Formula  Space group  Method  Remark  Result
Ag₂PdPt₃S₈  P2/m, #10  HSE  -  computed Eg (direct) 1.05 eV; computed band gap including spin-orbit coupling 0.78 eV
Cu₂SnSeS₂  Cc, #9  r2SCAN+rVV10  -  atomic volume 20.7 A^3/atom
CdSnSbAs  Cc, #9  a search for surface states (r2SCAN+rVV10, from the crystal's gap and with no slab)  with no slab calculated  semilocal-DFT surface bandgap 0.00 eV
ZrIr2  Fd-3m  r²SCAN  -  density ρ 15.69 g cm⁻³; energy above the convex hull of competing phases 117 meV per atom; cohesion energy 7.39 eV per atom; DOS at EF 0.88 per eV per atom